Calculated properties

RuNO2F6 (Cmmm), at 6 GPa | LDA | volume 10.3 Å³/atom
Co2HfSi2 (I4/mmm, no. 139), biaxial ε_∥ = -3%, (100) plane | BLYP | volume 13.4 Å³/atom
W5Au (Cmmm, no. 65) | MS-PBEl | volume 15.9 Å³/atom
Ta2HfSi6 (C222) | r²SCAN | volume 14.9 Å³/atom
Ga5PAsSb3 (R3m), -0.8% biaxial strain in the (10-10) plane | HSE06 | volume 25.6 Å³/atom
TaW5Li4 (Cmmm, no. 65) | MACE-MPA-0 (machine-learned potential) | volume 16.0 Å³/atom
chalcopyrite copper gallium telluride, -3% strain applied along the [110] axis | MACE-MPA-0+D3(BJ) (machine-learned potential) | volume 26.8 Å³/atom
TiIrCoGe (I-4m2) | r²SCAN | volume 13.3 Å³/atom